According to r2SCAN+rVV10, Ni on Ge's site in cristobalite-like GeSe2 [I-42d] has a minimum Ni–Se interatomic distance in charge state -1 of 2.30 angstrom, a nickel displacement from the lattice site in the -1 charge state of 0.02 angstrom, a minimum Ni–Se interatomic distance in charge state -2 of 2.36 angstrom and a nickel displacement from the lattice site in the -2 charge state of 0.23 angstrom.